{"compound": "amorphous In-Ga-Zn oxide (In:Ga:Zn = 3:1:2)", "system": "In atom (bonded to 6 O; 3.63 Å from the defect) at interstitial H (charge -1; as H on metal; nearest metals Ga at 1.7 Å, In at 1.9 Å, Zn at 2.2 Å, Ga at 3.0 Å and In at 3.4 Å)", "method": "r²SCAN", "remark": "such values missed their lab check, which had only other elements; a learned potential made the glass; the structure isn't a minimum in HSE06; usually not the lowest form at this charge", "¹¹⁵In quadrupole coupling C_Q (eQV_zz/h) [MHz]": 163, "electric field gradient asymmetry parameter": 0.56}